compound, symmetry, theory, net magnetic moment μ [Bohr magnetons per atom]
YMn3Fe4O12, Immm, r²SCAN, 0.20